* Sn4/Cu(111), adsorbed without reacting with the surface: RPBE (remark: the same calculation in r2SCAN+rVV10 missed its lab check; a larger cell may hold a lower, longer shape) energy of the heaped or upright form less the flat-lying form 0.79 eV
* wurtzite GaN [P63mc], Ge on N's site, net spin 1 μB at charge +4 and 2 μB at charge +3, in a metastable form at charge +4: HISS (remark: it has rearranged away from the named sites; one charge is never the lowest (negative U); the same atoms are lower as another defect; the spin is unsure; a lower electronic state was found; such values missed their lab check) relaxation energy in charge state +4, from the equilibrium geometry of charge state +3 0.95 eV, relaxation energy in charge state +3, from the equilibrium geometry of charge state +4 2.11 eV
* amorphous multicomponent oxide with In, Ga and Zn cations in a mole ratio of 2:3:1, In atom (neighbours O at 2.01, 2.08 and 2.10 Å; nearest metal In at 3.16 Å; 1.67 Å from the defect) with the most spin in its sphere at an O vacancy (charge +1; the missing O was bonded to 3 In; nearest metals In at 1.7 Å, In at 2.2 Å, In at 2.3 Å, Ga at 3.1 Å and Zn at 3.4 Å): LAK on r2SCAN geometries (remark: a learned potential made the glass; this form is never the stable one in HSE06) s-orbital spin population in the atom's PAW sphere 0.096 electrons, p component of the local spin magnetization in the PAW sphere 0.080 electrons, d-orbital spin population in the atom's PAW sphere 0.005 electrons
* elementary step Ta(CH$_{3}$CH(CH$_{2}$)CH$_{3}$)F$_{4}$* → Ta(CH$_{3}$C(CH$_{2}$)CH$_{3}$)F$_{4}$* + H* over Al$_{3}$Ta(110) with Al termination: harmonic transition-state theory on rev-vdW-DF2 (remark: this method missed its lab check on barriers; the barrier may be too low, as DFT didn't follow the whole path) log10(k$_{f}$/s⁻¹) at 200 °C 8.5, log10(k$_{f}$/s⁻¹) at 300 °C 9.3, log10(k$_{f}$/s⁻¹) at 400 °C 9.8, log₁₀(k_−1/s⁻¹), reverse step, per site with θ = 1 for each reacting adsorbate, T = 300 °C 12.3
* bixbyite indium sesquioxide, B replacing In, Wyckoff 24d, CN = 6 (O), d$_{avg}$ = 2.19 Å: DD-RSH-CAM (remark: the carriers may be the host's own; a charge may not be stable; the host's gap may be too wide) (+2/0) defect level above the top of the valence band 2.05 eV, (+2/0) defect level below the bottom of the conduction band 1.63 eV
* bare W(110), reacted H2O2 (split into 2 × OH (on W)), coverage 0.88 per nm²: r2SCAN on r2SCAN+rVV10 geometries (remark: other products may be lower) work function with the adsorbate present 4.01 eV
* free-standing 1T-ZrS$_{2}$ monolayer with an H interstitial inside the layer: dielectric-dependent range-separated hybrid r2SCAN lowest-energy charge state for a mid-gap Fermi level 1 e, most positive thermodynamically stable charge 1 e, minimum stable charge state -1 e
* surface reaction CH$_{2}$CO_ads → CH$_{2}$_ads + CO_ads over Mo(111): RPBE//rev-vdW-DF2 reaction barrier measured from the adsorbed reactant 0.74 eV, E$_{a}$,app (from the gas-phase reactant) -1.15 eV
* isolated neutral Al–I atom pair, lowest state identified, negative values mean the iodine end is negative: scalar-relativistic r2SCAN permanent dipole moment (PDM) at R = 0.25 Å 2.11 D, permanent dipole moment (PDM) at R = 0.3 Å -0.55 D, permanent dipole moment (PDM) at R = 0.35 Å -1.14 D, permanent dipole moment (PDM) at R = 0.4 Å -2.40 D, permanent dipole moment (PDM) at R = 0.45 Å -1.54 D, permanent dipole moment (PDM) at R = 0.5 Å -0.44 D
* reaction Ti(CH3)2Cp2* + H* → Ti(CH3)Cp2* + CH4* on Al-terminated Al3Ti(110): rev-vdW-DF2 r(Ti···C) of the scissile bond in the transition structure 2.42 Å, C–H distance in the transition state, forming bond 1.61 Å, ν$_{imag}$ of the transition state (magnitude, slab frozen) 1316 1/cm, Q$_{ads}$^TS (Bader, net) -0.86 e, ZPE correction to E$_{a}$,fwd -0.08 eV
* diamond cubic Si [Fd-3m], C on Si's site next to a vacancy of Si, in the lowest form on its migration path: PBEsol (remark: a rival form or path lies close; the same calculation in r2SCAN missed its lab check) lowest principal value of the force dipole tensor at defect charge q = 0 (positive when it dilates the crystal) -32.4 eV, middle principal value of the elastic dipole tensor P$_{ij}$ at q = 0 (positive = expands the crystal) -19.4 eV, highest principal component of the elastic dipole tensor, P$_{max}$ (charge state 0, positive for expansion of the host) -7.7 eV
* clean silver (111) surface, ordered monolayer of the thiol C18H38S (R-SH → RS* + ½ H2, R = octadecyl), coverage 5.56 molecules nm⁻², 2 per surface cell: rev-vdW-DF2 (remark: not checked against measurements) work function of the bare surface 4.77 eV
* amorphous InGaO_x (In/Ga = 1/1), O atom (bonded to 3 In; 3.16 Å from the defect) at an O vacancy holding one H (charge -1; as H on metal; the missing O was bonded to 1 In and 2 Ga; nearest metals Ga at 1.9 Å, Ga at 2.1 Å, In at 2.2 Å, In at 3.5 Å and Ga at 3.7 Å): LAK on r2SCAN geometries (remark: such values missed their lab check; a learned potential made the glass; metals trap two of the electrons, and in HSE06 such forms are almost never as stable as charge +1) C_Q (e²qQ/h) of ¹⁷O 4.24 MHz
* amorphous multicomponent oxide with In, Ga and Zn cations in a mole ratio of 2:1:2, In atom (bonded to 5 O; 3.14 Å from the defect) at an O vacancy (charge +2; the missing O was bonded to 1 In and 3 Zn; nearest metals Zn at 1.8 Å, Zn at 2.7 Å, In at 3.1 Å, Zn at 3.5 Å and Ga at 3.6 Å): HSE06 on r2SCAN geometries (remark: such values missed their lab check, which had only other elements; a learned potential made the glass; includes a lasting rearrangement of the glass) ¹¹⁵In quadrupolar coupling constant C_Q -394 MHz
* interstitial H in amorphous In-Zn oxide (In:Zn = 1:2): r2SCAN + transition-state theory (remark: a learned potential made the glass; the activation energy is too high, to judge by measurements) sample-to-sample standard deviation of the diffusion activation energy, charge +1, 100–400 °C 0.14 eV
* SiOCH model surface of methylated a-SiO$_{2}$ (2.8 Si-CH$_{3}$/nm², 1.4 OH/nm²), reaction [C2H3O2]* + RuCpEt(CO)2 → [C2H3O2]Ru(C5H5)Et(CO)* + CO (RuCpEt(CO)2 = dicarbonyl(cyclopentadienyl)(ethyl)ruthenium) at a full inhibitor layer of acetic acid (bound by AcOH + OH* → C2H3O2* + H2O; 0.7 per nm²), lateral cell area 1.45 nm², under 10 Pa of gas: transition-state theory on optB88-vdW//r2SCAN+rVV10 (remark: not checked against measurements; an unconfirmed saddle; one patch of a glass that a learned potential made; the slab may have a lower form; with estimated vibrations) log k (base 10, k in s⁻¹) for the surface reaction from the adsorbed state at 250 °C -10.2
* TaOsTe$_{4}$ [Pmn2$_{1}$], r2SCAN-relaxed structure, a < b < c: HSE06 + Boltzmann transport with a constant mean free path (remark: not checked against measurements; without dispersion, so weakly bound layers or chains may lie too far apart) three-axis-averaged transverse orbital Δρ/ρ(0) at Bℓ = 100 T nm (ℓ the mean free path) 2.7 %, three-axis-averaged transverse orbital Δρ/ρ(0) at Bℓ = 1000 T nm (ℓ the mean free path) 110 %, longitudinal orbital magnetoresistance Δρ/ρ at Bℓ = 100 T nm, averaged over three axes 0.78 %, longitudinal orbital magnetoresistance Δρ/ρ at Bℓ = 1000 T nm, averaged over three axes 13 %
* H$_{2}$ adsorbed on Rh(111) with a precoverage of 9.9 CO nm⁻², 1.01 nm² surface supercell: RPBE//rev-vdW-DF2 (remark: the same calculation in rev-vdW-DF2 missed its lab check on clean surfaces) adsorption energy, with more negative values meaning stronger binding 0.32 eV
* bare Ru(0001) surface, C atom (in C2H6In; bonded to 3 H and In; one of 2 alike) of the adsorbed product of the step InMe3 → InMe2* + Me*, surface coverage 0.99 nm⁻²: PBEsol ΔSCF on r2SCAN+rVV10 geometries (remark: not checked against measurements; the product may have lower forms) ΔE$_{B}$(C 1s) relative to gas-phase TMIn (C bound to 3 H and In), with Φ of the adsorbate-free surface added to the adsorbate's E$_{B}$ -1.39 eV
* Pca2₁ Hf$_{0.5}$Zr$_{0.5}$O$_{2}$ with 3.12% Be on cation sites, compensated by vacancies on 1.56% of O sites, (001) film, equibiaxial strain +2%, one SQS realization, cell contents Zr$_{16}$Hf$_{15}$BeO$_{63}$: LDA (remark: not checked against measurements) average low-frequency dielectric constant at constant strain 24.4, out-of-plane static dielectric constant at fixed strain 24.8, direction-averaged optical permittivity 5.23, ε$_{11}$^S (static, a = long axis) 20.9, ε$_{22}$(0), electronic plus ionic, at fixed strain 27.5, static dielectric tensor component ε$_{33}$ at fixed strain, with 3 along the polar axis c 24.8
* interstitial H in a-InGaZnO$_{4}$ at a reduced density of 4.75 g/cm³, 168-atom cell, configuration 2: HSE06 (relaxed in HSE06) (remark: a learned potential made the glass; not checked against measurements; the RPA puts such levels lower in energy) (+1/-1) transition level below the conduction band minimum (most stable site for each charge state, hydride only for charge -1) -0.63 eV, energy of the conduction band minimum relative to the (+1/-1) transition level, between each charge state's most favourable site -0.15 eV
* L10 TiGa [P4/mmm]: LAK (remark: not checked against measurements) ballistic conductance per unit area across the (001) plane 0.611 ×10¹⁵ S/m², ballistic conductance per unit area across the (100) plane 0.751 ×10¹⁵ S/m², ballistic conductance per unit area across the (110) plane 0.817 ×10¹⁵ S/m², ballistic conductance per unit area across the (101) plane 0.736 ×10¹⁵ S/m², ballistic conductance per unit area across the (111) plane 0.806 ×10¹⁵ S/m², direction-averaged specific Sharvin conductance 0.753 ×10¹⁵ S/m²
* gas-phase reaction BiEt → Bi + Et: a collision-limit estimate on r2SCAN-D4//PBE0-D3(BJ) (remark: not checked against measurements) upper limit of log10 k∞ (k∞ in s⁻¹) at 200 °C 1.4, upper limit of log10 k∞ (k∞ in s⁻¹) at 300 °C 4.0, upper limit of log10 k∞ (k∞ in s⁻¹) at 400 °C 5.9
* the reaction SiCl2I* → SiClI* + Cl* on Si-terminated tetragonal MoSi2(112): rev-vdW-DF2 (remark: this method missed its lab check; the saddle has no imaginary mode on a rigid slab) reaction barrier measured from the adsorbed reactant 0.10 eV
* amorphous Ga$_{2}$O$_{3}$, O atom (bonded to 3 Ga; 2.90 Å from the defect) at an O vacancy holding one H (charge +1; as H on metal; the missing O was bonded to 3 Ga; nearest metals Ga at 1.9 Å, Ga at 2.2 Å, Ga at 2.3 Å, Ga at 3.3 Å and Ga at 3.7 Å): r2SCAN (remark: not checked against measurements; a learned potential made the glass; without the cell's charged background, about 0.2 eV higher per unit of positive charge; with the core hole its sign may differ) initial-state O 1s core-level binding energy shift relative to the O average in the defect-free film -0.05 eV, initial-state chemical shift of the O 1s XPS binding energy from the same atom's defect-free value -0.33 eV
* amorphous TiO2 with 4.1 OH per nm², reaction [C4H10O3P]H* + HfCl4 → [C4H10O3P]HfCl3* + HCl at a full inhibitor layer of butylphosphonic acid (bound by BuPO3H2 + OH* → PC4H10O3* + H2O; 3.4 per nm²), less one molecule per cell,, 1.46 nm² cell, gas at 10 Pa: transition-state theory on rev-vdW-DF2//r2SCAN+rVV10 (remark: not checked against measurements; an unconfirmed saddle; one patch of a glass that a learned potential made; the reference layer relaxed to a lower form; with estimated vibrations) Arrhenius activation energy of the reaction from the adsorbed state at 250 °C 0.64 eV, log k (base 10, k in s⁻¹) for the surface reaction from the adsorbed state at 250 °C 6.9, log k$_{b}$ (base 10, backward reaction, s⁻¹) at 250 °C 11.6, log10 of the probability of reaction per gas-surface collision at 250 °C 0.0
* an extra Ir atom in amorphous SiO2, Fermi level at mid-gap: HSE06 on r2SCAN geometries (remark: not checked against measurements; a learned potential made the glass) energetically favoured charge state 0.00 e
* amorphous InGaO_x (In/Ga = 3/1), O atom (bonded to 2 In and 1 Ga; to 3 In and 1 Ga without the defect; 2.91 Å from the defect) at an O vacancy (charge +2; the missing O was bonded to 3 In; nearest metals In at 2.3 Å, In at 2.4 Å, In at 2.5 Å, In at 2.8 Å and Ga at 3.7 Å): HSE06 on r2SCAN geometries (remark: such values missed their lab check; a learned potential made the glass) C_Q (e²qQ/h) of ¹⁷O 4.61 MHz
* interstitial C atom close to the interface between SiO$_{2}$ and 4H-SiC(11$\bar{2}$0), 0.9 Å into the 4H-SiC from interface 1, bonded to 1 C + 2 Si at charge +2, bonded to 1 C + 3 Si at charge -2: HISS (remark: one site in one model; one charge is only metastable; a lower state of another sort isn't counted; the defect moves or rebonds away from this site; the same calculation in HSE06 missed its lab check) E$_{t}$ − E$_{v}$ (0/-1), 4H-SiC 4.31 eV
* 4H-silicon carbide, pair made of Sc replacing Si and the H interstitial, 4H, q = 0, Cs symmetry: r2SCAN d(H–C) at the defect 1.081 Å, total spin moment m$_{spin}$ 0 Bohr magnetons
* germanium, Si at a substitutional site, neutral, defect concentration 1 × 10²⁰ cm⁻³: PBEsol (partly with r2SCAN force constants) + T-matrix and Boltzmann transport (remark: the same calculation in r2SCAN missed its lab check; the host's gap nearly or wholly closes in this functional) lattice thermal conductivity at room temperature with defect scattering from the mass difference only 45.9 W/m·K, lattice thermal conductivity at room temperature with defect scattering from force-constant changes only 49.3 W/m·K
* the first transition state in the aqueous cleavage of the Si-O bond of Si(OH)2-O in the ring Si(OH)2O(SiH2O)3 (a cluster model of SiO2) by acid hydrolysis with H3O⁺, 3 further explicit waters, etchant at 1 mol/L, associative path; at this point: Si-O forms: ωB97M-V/SMD//B3LYP-D4 Wiberg bond index (WBI) for the Si-O bond to the departing group 0.65, q$_{IAO}$(central Si) 1.91 e, intrinsic atomic orbital (IAO) charge of the departing oxygen -1.02 e, forming-bond Si–O Wiberg index 0.21